monoclinic La4Pt2Ga5 (P2/m, No. 10) / r2SCAN / theoretical energy gap: 0.00 eV